crystal & case & theory & mixing energy relative to isostructural SnGeSe$_4$ and SnGeS$_4$ sheets [meV/atom] \\
\hline
GeS$_2$Se$_2$Sn & 2D sheet & GGA-PBEsol & -2.558 \\